Computed values

a-SiO₂ with a surface OH coverage of 4.1 per nm², reaction OH* + imidazole → N2C3H3* + H2O, in-plane cell area 1.45 nm² by rev-vdW-DF2//r²SCAN+rVV10 (remark: r2SCAN+rVV10 missed its lab check on barriers; one patch of a glass that a learned potential made; the adsorbed and transition states count from slightly different forms of the surface; the reference surface relaxed to a lower form; the slab has a lower form) => activation barrier relative to the adsorbed state 2.06 eV
amorphous Si2N2O with 1.7 NH2, 3.4 OH and 3.4 NH per nm², etch step (*NH)(*O)SiF2 + HCl(g) → (*O)SiClF2···*NH2 (HCl adding across the Si-N back bond; once the site has reacted with 1 HF), at the Si that starts bonded to F at 1.58, F at 1.60, O at 1.62 and N at 1.68 Å, 1.18 nm² cell by r²SCAN+rVV10 (remark: this method missed its lab check on barriers; a higher saddle may lie on the way; a lower path may exist; its edge-sharing tetrahedra may be unusually reactive; one patch of a glass that a learned potential made; one site of one small amorphous model; other bonds change too; the saddle covers only a later part of the step; the surface is metastable, as it has a lower form) => kinetic barrier from the starting point of the reaction pathway 0.69 eV, energy of the transition state with respect to the infinitely separated reactants -0.14 eV
a-HfO₂ with a surface OH coverage of 6.7 per nm², reaction OH* + BuCCH → C6H9* + H2O (BuCCH = 1-hexyne), in-plane cell area 1.19 nm² by rev-vdW-DF2//r²SCAN+rVV10 (remark: r2SCAN+rVV10 missed its lab check on barriers; one patch of a glass that a learned potential made) => activation barrier relative to the adsorbed state 1.08 eV, energy of the transition state with respect to the separated reactants 0.22 eV
otherwise clean Si0.5Ge0.5(001)-2×1, strained to the lattice of Si (−2.0%), reaction SiCl3* → SiCl2* + Cl* (decomposition of an adsorbed fragment; the group's Cl moves to a surface Si atom that is two bonds from its site, and its Si atom bonds to a surface Ge atom that is two bonds from its site) at the two atoms of one dimer (Si-SiCl3 and Si-Cl), 2.36 nm² cell by r²SCAN+rVV10 (remark: this method missed its lab check on barriers; a state with two lone dangling bonds may have a lower, spin-polarized form; one random arrangement of the alloy; the reference surface relaxed to a lower form) => barrier height 0.72 eV, reverse barrier 0.89 eV
Si(110):H with one H bonded to each outermost Si, reaction Si-H* + SiMe3(NMe2) → Si-SiMe3* + HNMe2 (ligand exchange on a hydrogen-ended surface), in-plane supercell area 1.25 nm² by ωB97M-V//r²SCAN+rVV10 (remark: not checked against measurements) => E_a from the adsorbed state 1.74 eV, E_TS − E(separated reactants) 1.24 eV, reverse barrier from the adsorbed products 1.23 eV, energetic span δE, max(E_j − E_i) with state j after state i, desorption included 1.74 eV
a-Si₄O₅N₂, reaction Si-N + HF → Si-F + H-N of one molecule with one Si-N bond, for the bond that gave the lowest TS in the search by r²SCAN+rVV10 (remark: barely checked against measurements; a learned potential made the glass; probably about 0.2 eV too low, to judge by coupled cluster on molecules; the attacked bond doesn't fully break) => activation energy relative to the molecule's lowest-energy state next to the bond 0.25 eV
clean Ru(0001), reaction C5H5* → C5H4* + H* (ligand's decomposition on a metal; following CpH → C5H5* + H), in-plane supercell area 1.01 nm² by RPBE//r²SCAN+rVV10 => barrier height 0.95 eV, reverse barrier 0.55 eV
clean Co(0001), reaction Mo(NMe2)4 → Mo(NMe2)3* + NMe2* (Mo(NMe2)4 = tetrakis(dimethylamido)molybdenum), in-plane cell area 0.84 nm² by rev-vdW-DF2//r²SCAN+rVV10 (remark: r2SCAN+rVV10 missed its lab check on barriers; crowded by its periodic images) => activation barrier relative to the adsorbed state 0.41 eV, energy of the transition state with respect to the separated reactants -2.10 eV
clean Ir(111), reaction F* + SiF3* → SiF4 (ligand's removal by a reducing agent's fragment; following SiF4 → SiF3* + F*; the grafted Si is bonded to one Ir of the surface), in-plane supercell area 1.02 nm² by r²SCAN+rVV10 (remark: not checked against measurements) => barrier height 0.39 eV, reverse barrier from the adsorbed products 0.97 eV
clean Mo(110), reaction HfCp(OMe)3 → Hf(OMe)3* + C5H5* (HfCp(OMe)3 = (cyclopentadienyl)trimethoxohafnium), in-plane cell area 1.12 nm² by r²SCAN+rVV10 (remark: this method missed its lab check on barriers; from a constrained structure, not a true saddle) => activation barrier relative to the adsorbed state 1.07 eV, energy of the transition state with respect to the separated reactants -2.27 eV
clean W(110), reaction [C2H3O2]* + MoOF4 → F* + [C2H3O2]MoOF3* at a full inhibitor layer of acetic acid (bound by AcOH → C2H3O2* + ½ H2; 7.4 per nm²), in-plane cell area 1.48 nm² by r²SCAN+rVV10 (remark: not checked against measurements; a higher saddle may lie on the way; from a constrained structure, not a true saddle; the adsorbed precursor is ionized, so this holds only at about one per cell) => activation barrier relative to the adsorbed state 2.59 eV
clean Cu(111), reaction PhNMe2 → C8H10N* + H* (by C-H scission; PhNMe2 = N,N-dimethylaniline), in-plane cell area 0.88 nm² by rev-vdW-DF2//r²SCAN+rVV10 (remark: r2SCAN+rVV10 missed its lab check on barriers) => activation barrier relative to the adsorbed state 1.12 eV, energy of the transition state with respect to the separated reactants 0.16 eV